We ran HSE06 on a free-standing 2D crystal of SnGeS$_4$ (constrained to the SnGeSe$_4$ lattice) and found that its calculated smallest direct gap is 1.994 eV.